First-principles data

trigonal HfSSe (space group P-3m1)
functional: HSE06+D3(BJ)
remark: without LO-TO splitting
ω$_{max}$(Γ): 336 cm-1

trigonal HfSn$_{2}$O$_{6}$ (space group P-31m), at the lattice parameters of HfPt$_{2}$O$_{6}$
functional: GGA-PBEsol
remark: without LO-TO splitting
ω$_{max}$(Γ): 780 cm-1